Simulation summary

A neutral oxygen vacancy defect (site 2 of 3) in Sr$_{2}$LaMn$_{2}$O$_{7}$ (I4/mmm, #139) (48-atom cell, from the pure elements) was studied in BEEF-vdW (remark: doubtful: it includes the strain energy of another functional's geometry), where its formation energy equals 4.73 eV.

Within PET-OMat-S+D3(BJ) (machine-learned potential), a neutral phosphorus-on-aluminum antisite defect (site 1 of 5) in Al$_{4}$P$_{3}$As (Amm2, #38) (32-atom cell, from the pure elements) is found to have a formation energy of 2.74 eV.